Computed values

Q: What does r²SCAN give for the Mn interstitial (Mn_i) in alpha-AlF3 (remark: the guest may have taken a host atom's site)?
A: The Q_Bader(Mn), q = +4 is 2.26 e, the Q_Bader(Mn), q = +3 is 2.04 e and the Q_Bader(Mn), q = -1 is -0.22 e.

Q: What does r2SCAN+rVV10 give for a top Mn atom (originally bonded to 5 Cl) carrying 1 SMe2 on (10-14) facet of MnCl2 (1.58 nm² surface cell)?
A: The Bader partial charge on the manganese atom is 1.40 e, the overall QTAIM (Bader) charge of the ligands is 0.10 e, the displacement of the Mn atom away from the surface is 0.35 Å, the shortest manganese–surface bond length is 2.46 Å and the remaining surface coordination of the Mn atom, ligands excluded is 5.